optB88-vdW run on (110)-oriented LT-PtTiGe surface, slab thickness = 12.5 Å finished: ionization potential = 4.55 eV
DFT-LDA run on (112̄0)-oriented In₂NP surface in P3m1, slab thickness = 5.8 Å finished: computed band gap = 0.49 eV
DFT (PBEsol) run on ScGa2AlN4 in P-42m, Cd substituting for Al, 1 in 4 finished: net spin moment of the cell = 1 μB, largest spin moment on one atom = 0.114 μB
rev-vdW-DF2 run on Pb₃CdO₄ in P4mm finished: lattice constant a = 4.158 Å, lattice constant c = 8.900 Å, density = 8.613 g/cm³, mean distance to the nearest neighbour = 2.307 Å, mean spacing of the layers = 8.900 Å
PET-OMat-S+D3(BJ) (machine-learned potential) run on AsSbS₃ in C2/m finished: energy of formation = -0.26 eV per atom
DFT (PBEsol) run on (001)-oriented SnOS surface in P2₁3, slab thickness = 11.5 Å finished: surface energy = 0.73 J/m²
HSE06@PBE run on LaBiAl2O6 in I-42m, (100) surface, 10.7 Å film finished: ionization potential = 6.99 eV
r2SCAN+SOC run on (010)-oriented ordered Ta₀.₅Nb₀.₅P surface in Pc, slab thickness = 18.7 Å (remark: doubtful: it includes the strain energy of another functional's geometry) finished: surface energy = 2.32 J/m²
DFT (PBEsol) run on Zr2IrAuSn2 in R3m, (11-20) surface, 6.8 Å film finished: work function = 4.31 eV
DFT (PBE) run on AlB2-type NbB2 in P6/mmm finished: lattice constant a = 3.106 Å, lattice constant c = 3.334 Å, density = 6.828 g/cm³, mean distance to the nearest neighbour = 2.012 Å, mean distance from Nb to its 12 nearest neighbours = 2.448 Å [measured: a = 3.085, c = 3.311 Å (hexagonal), density = 6.8 g/cm³ (hexagonal, 298 K)]
r2SCAN+rVV10 run on FeSi-type AlPt, Pb(Al), site fraction 1/16 finished: density of states within about 0.4 eV of the Fermi level = 0.118 states/eV per atom
DFT (PBE) run on ordered Ge₀.₃₁₂₅Si₀.₆₈₇₅ in Pm, Vac(Ge)⁰ (site 2 of 5), 32-atom supercell finished: mean outward shift of the defect site's first shell of neighbours = -0.113 Å, largest shift of a host atom = 0.318 Å
DFT (PBE) run on MoW₂Te₂SSe₃, ultrathin sheet (remark: doubtful) finished: electron affinity = 3.55 eV
optB88-vdW run on ZrTa2C3 in P-3m1, Ti substituting for Ta, 1 in 8 finished: density of states within about 0.4 eV of the Fermi level = 0.282 states/eV per atom
DFT (PBEsol) run on AuW in Pm3̄m finished: mean distance to the nearest neighbour = 2.773 Å, mean distance from W to its 8 nearest neighbours = 2.773 Å, mean distance from Au to its 8 nearest neighbours = 2.773 Å
PBE+D3(BJ) run on NbWSe4 in Cm, sheet, 2 layers finished: cleavage energy = 0.66 J/m²